DFT results

Crystal, System, Method, Spin-up minus spin-down electron count in the atom's Voronoi cell [electrons], Atomic s spin population ρs (PAW sphere) [electrons], p-projected spin magnetization within the atom's PAW sphere [electrons], Atomic d spin population ρd (PAW sphere) [electrons]
4H-silicon carbide, "pair made of a P atom occupying a Si lattice site and a Sc atom occupying a Si lattice site, 4H polytype, charge +1, spin 1/2, on the quasi-cubic site of Si and the quasi-cubic site of Si, about C1 symmetry, nucleus: Sc with 5 C at 2.09 to 2.93 Å, part of the defect, 2.15 Å from the atom with the most spin", HSE06, 0.103, 0.003, 0.031, 0.104